crystal	symmetry	theory	V/N [Å3/atom]
δ-Pd₂Al₃	P3̄m1	DFT (PBEsol)	15.8